Computed values

| Crystal | Space group | Method | Remark | Result |
|---|---|---|---|---|
| Ni3W2P | R-3m | DFT-r2SCAN | with spin-orbit coupling | energy above competing phases 62 meV/atom |
| HfGa10La10Sr2SiO36 | P3 | DFT-r2SCAN | - | energy above competing phases 28 meV/atom |
| Ta2InBiY2O12 | P2/c | DFT-r2SCAN | - | energy above competing phases 22 meV/atom |
| AlBeCuSi2S7 | P6_1 | DFT-r2SCAN | - | energy above competing phases 79 meV/atom; cohesive energy 4.27 eV/atom |